{"compound": "α-cristobalite SiO2(101) with 4.9 single silanols per nm²", "system": "reaction O-AlMeCl* + H → O-AlMe* + HCl (ligand's removal by a hydrogen atom; following O-H* + AlMe2Cl → O-AlMeCl* + CH4; the grafted Al is bonded to one O and one OH of the surface), 1.63 nm² cell", "method": "rev-vdW-DF2//r2SCAN+rVV10", "remark": "not checked against measurements; no other adsorption site was searched", "E(pre-reaction complex) − E(surface) − E(gas-phase reactant) [eV]": -0.08}